DFT results

Calculations on one ruthenium atom on free-standing monolayer 1H-MoTe₂ with oxygen in place of one tellurium of the upper face with r2SCAN+rVV10 (remark: not checked against measurements; assumes that the spin changes freely) yield an energy barrier for passing through the monolayer from its lowest-energy site of 1.75 eV.

With HSE06+rVV10 on r2SCAN+rVV10 geometries, we obtain for Pt adatom on a free-standing 1T-SnS₂ monolayer containing a single top-layer S vacancy (remark: not checked against measurements) an energy barrier for passing through the monolayer from its lowest-energy site of 2.20 eV.

Calculations on one Zr atom on defect-free freestanding single-layer 1T-SnS₂ with r2SCAN+rVV10 (remark: not checked against measurements; assumes that the spin changes freely) yield an energy barrier for passing through the monolayer from its lowest-energy site of 3.77 eV.

With r2SCAN+rVV10, we obtain for one cobalt atom on an unsupported InSe monolayer with one selenium vacancy on the upper side (remark: not checked against measurements) an energy barrier for passing through the monolayer from its lowest-energy site of 1.96 eV.

With rev-vdW-DF2, we obtain for one Mo atom on free-standing monolayer 1H-NbS2 with one S vacancy in the upper face (remark: not checked against measurements) an energy barrier for passing through the monolayer from its lowest-energy site of 1.86 eV.

Calculations on isolated tin atom on a free-standing hexagonal BN monolayer with a quadruple vacancy, formed by removing one B atom and the three atoms bonded to it with rev-vdW-DF2 on r2SCAN+rVV10 geometries (remark: not checked against measurements; assumes that the spin changes freely) yield an energy barrier for passing through the monolayer from its lowest-energy site of 1.74 eV.

With HSE06+rVV10 on r2SCAN+rVV10 geometries, we obtain for one Re atom on free-standing pristine monolayer 1H-WS2 (remark: not checked against measurements; assumes that the spin changes freely; a lower state that displaces an atom of the sheet isn't counted) an energy barrier for passing through the monolayer from its lowest-energy site of 2.07 eV.

With r2SCAN+rVV10, we obtain for single Mn atom on a pristine 2D InSe sheet, one monolayer thick and freestanding (remark: not checked against measurements; the top is a crossing of two electronic states; may not be converged) an energy barrier for passing through the monolayer from its lowest-energy site of 0.78 eV.

With rev-vdW-DF2 on r2SCAN+rVV10 geometries, we obtain for one Y atom on defect-free freestanding single-layer 1T-PtSe₂ (remark: not checked against measurements; may not be converged) an energy barrier for passing through the monolayer from its lowest-energy site of 2.10 eV.

Calculations on single Rh atom on freestanding 1H-NbS₂ monolayer with one S vacancy in the top S layer with rev-vdW-DF2 (remark: not checked against measurements) yield an energy barrier for passing through the monolayer from its lowest-energy site of 1.64 eV.

With HSE06+rVV10 on r2SCAN+rVV10 geometries, we obtain for single Nb atom on a pristine 2D GaS sheet, one monolayer thick and freestanding (remark: not checked against measurements; the top is a crossing of two electronic states; the highest hop lies on one face, not in the crossing; a lower state that displaces an atom of the sheet isn't counted) an energy barrier for passing through the monolayer from its lowest-energy site of 1.97 eV.

With RPBE on r2SCAN+rVV10 geometries, we obtain for one W atom on free-standing monolayer 1H-WSe2 with a vacancy of one W and three of its Se neighbours (cut from the upper face) (remark: not checked against measurements; leaving the opening costs more) an energy barrier for passing through the monolayer from its lowest-energy site of 1.57 eV.